Simulation summary

hydroxylated rutile SnO2(110), with 4.7 terminal OH and 4.7 bridging OH per nm², reaction Ru(tmm)(CO)3 → Ru(tmm)(CO)2* + CO (Ru(tmm)(CO)3 = tricarbonyl(trimethylenemethane)ruthenium), 1.29 nm² cell, gas at 10 Pa by transition-state theory on HSE06-D3(BJ)//r2SCAN+rVV10 (remark: not checked against measurements; sensitive to the slab's thickness; with estimated vibrations) -> Arrhenius activation energy for desorption of the gaseous product at 250 °C 0.20 eV, log10 k$_{des}$ (k$_{des}$ in s⁻¹) for the gaseous product at 250 °C 11.3
a-HfO$_2$ slab with 6.7 surface OH per nm², reaction GaCl3 → GaCl2* + Cl* at a full inhibitor layer of aniline (bound by aniline + OH* → C6H6N* + H2O; 4.2 per nm²), less one molecule per cell,, 1.19 nm² surface unit cell by r2SCAN+rVV10 (remark: one patch of a glass that a learned potential made) -> Ga–O distance of the forming or breaking bond in the activated complex 2.06 Å, Cl–Hf distance of the forming or breaking bond in the activated complex 2.86 Å, Ga–Cl distance of the forming or breaking bond in the activated complex 2.30 Å, O–Hf distance of the forming or breaking bond in the activated complex 2.97 Å
clean, unfunctionalized surface of amorphous Al$_2$O$_3$, reaction Ru(dmbd)(CO)3 → RuC9H10O3* (in which its C bonds to the surface's O; Ru(dmbd)(CO)3 = tricarbonyl(2,3-dimethylbutadiene)ruthenium), 1.11 nm² surface unit cell by ωB97M-V//r2SCAN+rVV10 (remark: not checked against measurements; one patch of a glass that a learned potential made) -> energy change of reaction from isolated reactants to adsorbed products -1.36 eV
Si(100)-(2×1), with one H on each dimer atom, carrying the product of Si-H* + Ru(dmpd)2 → Si-Ru(dmpd)* + Hdmpd (with further changes of bonds), H2 adsorbed, 1.18 nm² surface unit cell by r2SCAN+rVV10 (remark: includes a rearrangement of the surface; the precursor's own reaction is doubtful) -> shortest adsorbate–surface H–Ru distance (H of the adsorbate, Ru of the surface) 1.81 Å, largest adsorption-induced H–H bond stretch in the molecule 13 %